DFT results

Formula  Space group  Case  Method  Result
Ga3AlAs3Sb  P3m1  biaxial ε∥ = -2.4%, (10-10) plane  GFN1-xTB (tight binding)  energy relative to the unstrained cell 9.077 meV/atom; mean in-plane stress, positive in tension -2.421 GPa
YSc3Al2N6  C2  +2% biaxial strain in the (001) plane, other dimensions held  r2SCAN  calculated band gap 0.9 eV